Calculated properties

Q: What does r²SCAN+rVV10 give for Zr-doped wurtzite Al$_{0.75}$Sc$_{0.25}$N with Zr on 6.25% of cation sites and charge-compensating vacancies on 2.08% of cation sites ((0001) film, -3% epitaxial strain, one Al$_{32}$Sc$_{12}$Zr$_3$N$_{48}$ SQS supercell)?
A: The density (ρ) is 3.646 g/cm3, the effective polar-mode frequency perpendicular to the c-axis is 629 cm^-1 and the effective polar phonon frequency along c is 495 cm^-1.

Task: estimate the harmonic transition-state theory on RPBE//rev-vdW-DF2 result for the elementary step C$_2$H$_5$* + * → CH$_3$CH* + H* on Ru(0001).
Answer: base-10 logarithm of the forward reaction rate constant in s⁻¹ at 200 °C 11.1, base-10 logarithm of the forward reaction rate constant in s⁻¹ at 300 °C 11.5, base-10 logarithm of the forward reaction rate constant in s⁻¹ at 400 °C 11.7 and log₁₀(k_−1/s⁻¹), reverse step, per site with θ = 1 for each reacting adsorbate, T = 300 °C 6.9

Q: What does LAK on r²SCAN geometries give for an O atom (bonded to 2 Ga and 2 Zn at 1.84 to 2.15 Å) in amorphous Ga-Zn-O with Ga:Zn = 2:1 (quenched sample no. 2, free of defects) (remark: such values missed their lab check; a learned potential made the glass)?
A: The ¹⁷O quadrupole coupling constant (C_Q) is 2.68 MHz.

Task: estimate the DD-r²SCAN result for the (Va$_{C}$ + Va$_{C}$) complex in 4H-carborundum (lowest-energy structure taken separately for each charge) (remark: not checked against measurements).
Answer: relaxation volume (charge state +1, electron reservoir at the VBM) -2.6 Å^3, relaxation volume in charge state +1 with the Fermi level at the conduction band minimum -2.1 Å^3, ∂E^f/∂ε$_{biax}$, (001) plane, tensile ε > 0, q = +1, E$_F$ = VBM 259 meV/%, rate of change of the formation energy with uniaxial-stress tensile strain along [100], q = +1, Fermi energy at the valence band edge, lowest value over orientations -27 meV/% and maximum strain derivative of the defect formation energy over orientations, uniaxial tension along [100], charge state +1, Fermi level at the VBM 169 meV/%

Task: estimate the DD-PBE0 result for amorphous InSnZnO with metal composition In:Sn:Zn = 3:1:2 in atomic ratio (remark: a learned potential made the glass; not checked against measurements; larger cells give narrower gaps).
Answer: computed band gap counting localized tail states as band states 2.79 eV

Task: estimate the DFT-r2SCAN result for Cu$_{Al}$ in RuAl (ruthenium monoaluminide) (space group No. 221).
Answer: Bader charge on Cu 0.06 e, magnetic moment on the Cu atom 0.0 Bohr magnetons, V$_{rel}$ -1.4 Å^3, closest Cu-Ru contact 2.56 Å and closest Cu-Al contact 2.99 Å

Q: What does B2GP-PLYP-D3(BJ)//ωB97X-D3(BJ) give for gaseous FeCp(SiH3)(CO) (name: carbonyl(cyclopentadienyl)(silyl)iron) (remark: the singlet is spin-contaminated, so the true gap may differ much; spin-contaminated)?
A: The E(singlet) − E(triplet) is 0.49 eV.

Task: estimate the ωB97M-V/C-PCM//B3LYP-D4 result for aqueous Si–Si hydrolysis of the silicon model cluster SiH$_2$(OH)–SiH(SiH$_3$)$_2$ (pure water, 3 explicit water molecules added, direct reaction, no adduct formed) (remark: this method missed its lab check; the change with temperature is unreliable).
Answer: log10 of the per-bond transition state theory rate in s⁻¹ at 80 °C in pure H2O -2.0 and log10 of the per-bond transition state theory rate in s⁻¹ at 160 °C in pure H2O -0.8

Task: estimate the RPBE on rescaled r²SCAN geometries result for a free-standing 0.66 nm thick (111) film of Rh (space group Fm-3m) (3 atomic layers, with 8 F atoms/nm² adsorbed in an ordered layer on the top face, 300 K, current along [1-21]) (remark: not checked against measurements).
Answer: ballistic electrical conductance per unit transverse length 13.8 G₀/nm, Sharvin conductance per unit area 1.60 ×10¹⁵ S/m², (G$_{bal}$/A)/(G$_{bal}$/A)_bulk 0.709, CRTA conductivity divided by the bulk value at identical τ 0.490 and ballistic conductance relative to the clean film along the same crystal direction 0.809

Q: What does PBEsol ΔSCF on r²SCAN+rVV10 geometries give for a surface Zr atom (bonded to 6 O, and to Cl of the adsorbate; 1.3 Å below the adsorbate-free surface's top heavy atom; one of 3 alike) beside reacted SiH2Cl2 (split into ClH2Si (on O and Zr) and Cl (on Zr)) on bare monoclinic ZrO2(-111) (coverage 0.75 per nm²) (remark: its lab check passed, but had no case like this; other products may be lower; less sure for a transition metal in a compound)?
A: The Zr 3d5/2 relative binding energy (substrate line set to zero) is 0.06 eV.

Task: estimate the ωB97M-V//PBE0-D3(BJ) result for the gas-phase reaction Ge(OMe)4 + NH3 → Ge(NH2)(OMe)3 + MeOH (remark: not checked against measurements).
Answer: enthalpy of reaction at 298 K 21.0 kJ/mol, Gibbs free energy of reaction at 298 K and 1 bar 13 kJ/mol, Gibbs free energy of reaction at 500 K and 1 bar 6 kJ/mol and Gibbs free energy of reaction at 700 K and 1 bar -3 kJ/mol

Task: estimate the transition-state theory on rev-vdW-DF2//r²SCAN+rVV10 result for the reaction GeH4(g) → GeH3* + H* (dissociative adsorption) at the two atoms of one dimer (bare Ge and bare Ge) on clean, fully strained Ge$_{0.875}$Sn$_{0.125}$(001)-2×1, lattice-matched in plane to Ge (strain −1.9%) (2.56 nm² slab cell) (remark: r2SCAN+rVV10 missed its lab check on barriers; one random arrangement of the alloy).
Answer: log₁₀ of the rate of crossing the barrier from the gas, per free site, in s⁻¹, at p = 1 Torr and T = 300 °C -0.7, log₁₀ of the rate of crossing the barrier from the gas, per free site, in s⁻¹, at p = 1 Torr and T = 400 °C -0.1, log₁₀ of the rate of crossing the barrier from the gas, per free site, in s⁻¹, at p = 1 Torr and T = 500 °C 0.4, log10[k(300 °C)/s⁻¹], starting from the adsorbed state 6.6, log10[k(400 °C)/s⁻¹], starting from the adsorbed state 7.4 and log10[k(500 °C)/s⁻¹], starting from the adsorbed state 8.1

Task: estimate the rev-vdW-DF2//r²SCAN+rVV10 result for the reaction MoCl5 → MoCl4* + Cl* at a full inhibitor layer of trimethylamine (bound by NMe3 → C3H8N* + ½ H2; 3.4 per nm²) on clean (110) facet of W (lateral cell area: 1.48 nm²) (remark: not checked against measurements).
Answer: transition-state energy relative to the separated reactants -3.15 eV, surface reaction barrier starting from the adsorbed state 0.28 eV, ΔE$_{TS}$ = E$_{TS}$(with inhibitor) − E$_{TS}$(without inhibitor), best site on each surface 2.99 eV and reaction energy to the adsorbed products, relative to the separated reactants -3.06 eV

Task: estimate the optB88-vdW//rev-vdW-DF2 result for the reaction Cu(hfac)(vtms)* → Cu(vtms)* + hfac* on Cu(111) (hfac: hexafluoroacetylacetonate, vtms: vinyltrimethylsilane, SiC5H12) (remark: this method puts whole depositions too far uphill).
Answer: energy change of the surface reaction, each species adsorbed on its own 0.41 eV

Q: What does DFT-r2SCAN give for an extra Al atom in amorphous Ta50Si20N30 (relaxed from the largest voids, mean over sites) (remark: a learned potential made the glass)?
A: The Al Bader charge at the local minimum is 1.79 e, the V$_{Bader}$(Al) at the energy minimum is 7.0 Å^3, the atomic magnetic moment of Al at a local energy minimum is 0.0 Bohr magnetons and the separation of the aluminum atom from its closest neighbor in the relaxed state is 2.02 Å.

Q: What does LDA on r²SCAN geometries give for the coherent twin boundary through the anions on (111) in PbSe (space group Fm-3m) (remark: not checked against measurements)?
A: The planar fault energy is 120 mJ/m².

Task: estimate the PBE0-D3(BJ)//ωB97X-D3(BJ) result for the gas-phase ion-pair formation e⁻ + VO(OMe) → VO⁺ + OCH3⁻ + e⁻ (remark: not checked against measurements).
Answer: thermodynamic threshold energy at 0 K 9.80 eV

Q: What does scalar-relativistic r²SCAN give for a free pair of neutral gallium and lead atoms (lowest-lying state found, unrestricted orbitals) (remark: spin-contaminated, so the true ground state's may differ)?
A: The number of excess majority-spin electrons at a distance of 0.4 Å is 1.

Q: What does r²SCAN+rVV10 give for the Si-terminated fluorite CoSi2(111) / one sheet of graphene / Si-terminated fluorite CoSi2(111) junction (listed from the bottom up, matched at 3:7:3 surface cells, each crystal's close-packed rows turned from the last one's by 11° then 11°, the two leads aligned, taking the sheet's zigzag rows) (remark: the same calculation in r2SCAN missed its lab check; an idealized interface)?
A: The work of adhesion (between the graphene and the upper CoSi2) is 0.40 J/m².

Task: estimate the r²SCAN on r²SCAN+rVV10 geometries result for one CH4 molecule in a-C:H with 36 at.% H (modeled as C$_{96}$H$_{54}$) (bottleneck of one supercell, 17-atom C ring, centered 1.57 Å from the nearest atom of the pristine host, shortest guest–host distance 1.51 Å for H···H) (remark: not checked against measurements; the glass is a bond-switching model; a lower path may be missing).
Answer: energy barrier for permeation from the gas phase to the highest saddle point on the most favourable path through the glass 3.21 eV and energy barrier for diffusion along the easiest path through the glass (highest point minus lowest-energy site) 2.89 eV

Task: estimate the r²SCAN with HSE06 band edges result for B$_{Mg}$ in rutile magnesium difluoride (space group No. 136) (remark: the host's gap may be too narrow; this method missed its lab check).
Answer: trap level E$_t$ − E$_v$ (+/0) 7.29 eV, trap depth E$_c$ − E$_t$ (+/0) 2.18 eV, trap level E$_t$ − E$_v$ (0/-) 8.19 eV and trap depth E$_c$ − E$_t$ (0/-) 1.28 eV

Task: estimate the transition-state theory on HSE06-D3(BJ)//r²SCAN+rVV10 result for (tert-butyl)phosphine adsorbed on dehydrated a-SiO$_2$ (1.4 free OH nm⁻², strained and exposed Si) (1.45 nm² surface unit cell, gas-phase pressure of 10 Pa) (remark: not checked against measurements; one patch of a glass that a learned potential made; the slab has a lower form).
Answer: log10 of the equilibrium site occupancy (fraction of sites) by the intact molecule at 250 °C, neglecting reactions -1.2

Q: What does DD-PBE0 on HSE06 geometries give for the (Va$_{O}$ + H$_{i}$) complex in zircon-type hafnium(IV) silicate (charge 0, spin 1/2, about Cs symmetry, nucleus: H with 1 Si at 1.47 Å and 1 Hf at 2.33 Å, part of the defect, 2.8 Å from the atom with the most spin) (remark: this charge is never the stable one)?
A: The ¹H Fermi contact coupling is -22.1 MHz, the ¹H anisotropic hyperfine constant b (A∥ = a + 2b) is 16.8 MHz and the spin density integrated over the atom's Voronoi cell is 0.210 electrons.

Q: What does ωB97M-V//ωB97X-D3(BJ) give for the unimolecular decomposition of the isolated AlCl3(OH2) cation to AlCl3 + H2O⁺ (remark: not checked against measurements)?
A: The D(0 K) is 3.21 eV.

Task: estimate the DFT-PBEsol result for Sb 6-mer on Si(111) with a complete CH$_3$ termination of one CH$_3$ on every top Si atom (lowest-energy geometry found, no chemical reaction with the support) (remark: the same calculation in r2SCAN+rVV10 missed its lab check).
Answer: E$_b$/n relative to isolated adatoms (positive = attractive) 2.56 eV, E$_{detach}$ (one atom to an isolated adatom) 3.17 eV, E$_b$ = (E$_{slab}$ + n E$_{atom}$ − E$_{cluster}$/slab)/n 2.61 eV, fragmentation energy into adsorbed clusters of 4 and 2 atoms 1.48 eV and fragmentation energy into adsorbed clusters of 3 and 3 atoms 3.16 eV

Q: What does PBEsol ΔSCF on r²SCAN+rVV10 geometries give for a C atom (in CH3In; bonded to 3 H and In) of reacted InMe3 (split into CH3In (on Mo) and 2 × CH3 (on Mo)) on Mo(110) surface with a 1/2 ML (2×1) oxygen overlayer in threefold sites (surface coverage 0.89 nm⁻²) (remark: not checked against measurements; other products may be lower)?
A: The ΔBE(C 1s) vs. C bonded to 3 H and In in InMe3(g) (adsorbate-free surface work function added) is -0.22 eV.

Q: What does r²SCAN-D4/SMD//B3LYP-D4 give for the aqueous cleavage of the Si-O bond of Si(CH3)-O at a corner of the cage Si4O6, whose other corners bear H (a cluster model of a low-k organosilicate) by water (3 further explicit waters, in pure water, direct path with no adduct) (remark: this method missed its lab check; the change with temperature is unreliable)?
A: The log10 of the per-bond transition state theory rate in s⁻¹ at 80 °C in pure H2O is 1.0 and the log10 of the per-bond transition state theory rate in s⁻¹ at 160 °C in pure H2O is 1.5.

Q: What does PBEsol on r²SCAN+rVV10 geometries give for a rutile TiO$_2$ supercell (8 formula units) containing 1 interstitial H plus 1 Al substituting for Ti ((110) film, +2% biaxial misfit strain, most stable of the configurations tested, P1 phase, ideal rutile frame with a ≤ b) (remark: this method missed its lab check)?
A: The electronic contribution to the permittivity along a is 6.29, the bb component of the electronic dielectric tensor is 6.34 and the high-frequency dielectric constant along c is 7.37.

Task: estimate the HISS result for Ag$_{i}$ in β-trisilicon tetranitride (space group No. 176) (total magnetic moment 1 μB for q = 0 and 0 μB for q = -1) (remark: this method missed its lab check).
Answer: trap level E$_t$ − E$_v$ (0/-) 5.44 eV and trap depth E$_c$ − E$_t$ (0/-) 1.18 eV

Q: What does DFT-HSE06 give for B on Mg's site in MgO (space group Fm-3m) (in its lowest form at each charge) (remark: the supercell may bias an open shell's anisotropy; not checked against measurements)?
A: The defect level E(+1/0) − E$_v$, hydrostatic strain with ΔV/V₀ = -1.5% is 5.682 eV, the defect level E(+1/0) − E$_v$, hydrostatic strain with ΔV/V₀ = +1.5% is 5.710 eV, the defect level (+1/0) above E$_v$ with -2% biaxial strain in the (001) plane, in the energetically preferred orientation is 5.627 eV, the defect level (+1/0) above E$_v$ with +2% biaxial strain in the (001) plane, in the energetically preferred orientation is 5.702 eV, the thermodynamic transition level (+1/0) relative to the valence band maximum, uniaxial stress along [110] giving -1% strain, energetically preferred orientation is 5.646 eV and the thermodynamic transition level (+1/0) relative to the valence band maximum, uniaxial stress along [110] giving +1% strain, energetically preferred orientation is 5.647 eV.

Q: What does PBEsol on rescaled r²SCAN geometries (VASP) give for substitutional Se on the As site at the (111) intrinsic stacking fault in InAs (indium monoarsenide) (space group No. 216) (charge state +1, relative to its bulk site on the lower-energy side of the polar fault) (remark: not checked against measurements; uncertain by about 0.005 eV from the potential step across the fault)?
A: The E$_{site}$ (hexagonal stacking, 0.4 Å from the fault midplane toward the anion face) is 0.000 eV and the relative energy of the site with local hexagonal stacking 3.1 Å from the fault midplane on the cation-face side is -0.007 eV.

Task: estimate the DFT-r2SCAN result for a Ga atom (neighbours O at 1.80, 1.86 and 1.89 Å; H at 1.63 Å; nearest metal Ga at 2.83 Å; 1.63 Å from the defect) at an O vacancy holding two H (charge 0; as two H on metals; the missing O was bonded to 1 In and 2 Ga; nearest metals Ga at 1.9 Å, Ga at 2.0 Å, In at 2.2 Å, In at 3.2 Å and Ga at 3.2 Å) in amorphous In-Ga-O with In:Ga = 1:1 (remark: such values missed their lab check; a learned potential made the glass).
Answer: C_Q(⁷¹Ga) -19.4 MHz and quadrupolar asymmetry 0.74